First-principles data

## Mo4S5Se2Te, neutral vacant Se site (site 2 of 2) in a sheet, 36-atom supercell
SOGGA results
remark: doubtful
VBM depth below vacuum: 5.23 eV

## Rb2NbO3F (100) (I4mm, tetragonal), 10.0 Å thick
r2SCAN+D3(BJ) results
VBM depth below vacuum: 3.73 eV

## platinum(IV) selenide (R-3m, rhombohedral), nanosheet, 1 monolayer
MS-PBEl results
VBM depth below vacuum: 5.63 eV

## TlHgCl3 (Pnma), (010) surface, 8.6 Å film
HISS results
VBM depth below vacuum: 7.61 eV

## TaWReS6 (Cm, monoclinic), nanosheet, 2 layers thick
r2SCAN+D3(BJ) results
remark: doubtful
VBM depth below vacuum: 5.45 eV

## sodium tetrahydridoborate (001) (P42/nmc, tetragonal), 11.6 Å thick
BEEF-vdW results
VBM depth below vacuum: 7.30 eV

## zircon-type scandium orthovanadate (110), 7.2 Å thick
vdW-DF3-opt2 results
VBM depth below vacuum: 7.90 eV

## diphosphorus trisulfide (Pmn21, orthorhombic), nanosheet, 4 layers thick
r2SCAN+D3(BJ) results
VBM depth below vacuum: 6.24 eV

## K2BeO2 (010) (P21/c, monoclinic), 11.5 Å thick
rev-vdW-DF2 results
VBM depth below vacuum: 3.53 eV

## CsSnSbBr6 (P312), (11-20) surface, 7.4 Å film
HSE results
VBM depth below vacuum: 6.88 eV

## Bi3SbS6, slab cut parallel to the (110) plane, ~8 Å thick, indexed on the ordered crystal's axes
HSE results
VBM depth below vacuum: 5.50 eV

## Li2CaI4 (110) (C2/m, monoclinic), 17.3 Å thick
GGA-PBEsol results
VBM depth below vacuum: 6.51 eV

## AgZn2BO4 (100) (I-42m, tetragonal), 4.7 Å thick
HLE17 results
VBM depth below vacuum: 7.55 eV

## InAl3As3Sb (010) (Cm, monoclinic), 8.3 Å thick
LDA results
VBM depth below vacuum: 5.28 eV

## RaAs2O6 (10-11) (P-31m, trigonal), 13.9 Å thick
HSE results
VBM depth below vacuum: 7.59 eV

## strontium nickelate (10-10) (P63mc, hexagonal), 18.5 Å thick
SOGGA results
VBM depth below vacuum: 3.97 eV

## Sr2MgBi2 (100) (Cmc21, orthorhombic), 7.3 Å thick
GGA-PBEsol results
VBM depth below vacuum: 3.77 eV

## BaBF5 (100) (Pmn21, orthorhombic), 9.9 Å thick
HSE results
VBM depth below vacuum: 9.68 eV

## Al2O3 (P21/c), (010) surface, 18.0 Å film
GGA-PBEsol results
VBM depth below vacuum: 7.30 eV

## SrZn2As2, slab cut parallel to the (100) plane, ~8 Å thick, indexed on the ordered crystal's axes
r²SCAN results
VBM depth below vacuum: 3.84 eV

## MgLa2O4 (Cmce), (110) surface, 10.0 Å film
v2-sregTM results
VBM depth below vacuum: 4.79 eV

## Ba3Se2Po (P-3m1), (11-20) surface, 9.5 Å film
optB88-vdW results
VBM depth below vacuum: 4.11 eV

## GaAl2N2P (P3m1), (11-20) surface, 10.0 Å film
r2SCAN+D3(BJ) results
VBM depth below vacuum: 4.64 eV

## Hf2N2O (P21/m), (010) surface, 3.4 Å film
HISS results
VBM depth below vacuum: 5.99 eV